{"formula": "YPS4", "sg": "I41/acd, no. 142", "case": "Cl substitutional on S (Cl_S), at (0.09, 0.11, 0.0), Wyckoff 32g, synthesis conditions most conducive to this defect", "xc": "r2SCAN with HSE06 band edges", "remark": "further charges may be stable", "formation energy in the +1 charge state with the Fermi level at the valence band maximum [eV]": -0.47, "formation energy in the 0 charge state with the Fermi level at the valence band maximum [eV]": 1.39, "formation energy in the -1 charge state with the Fermi level at the valence band maximum [eV]": 3.21}
{"formula": "BaTeO3", "sg": "P21/m, no. 11", "case": "F substitutional on O (F_O), 2e site at (0.85, 0.25, 0.89), most favorable growth conditions for the defect", "xc": "r2SCAN with HSE06 band edges", "formation energy in the +1 charge state with the Fermi level at the valence band maximum [eV]": -1.42, "formation energy in the -1 charge state with the Fermi level at the valence band maximum [eV]": 4.36}